Calculated properties

r2SCAN meta-GGA gives Fe2RhPd [P4/mmm] an absorption cross section per unit volume of a small sphere in water from 400 to 700 nm of 12 μm²/μm³ and an absorption cross section per unit volume of a small sphere in water from 700 to 1350 nm of 5.0 μm²/μm³.

r2SCAN meta-GGA gives BiPt3O6 [Cmmm] a Bi 6s electron count per atom (filled states) of 1.8, a bismuth 6s band centre (filled states only, Fermi level at zero) of -10.21 eV, a Bi 6p electron count per atom (filled states) of 1.3, a bismuth 6p band centre (filled states only, Fermi level at zero) of -5.55 eV, a Pt 5d electron count per atom (filled states) of 8.0 and a platinum 5d band centre (filled states only, Fermi level at zero) of -3.85 eV.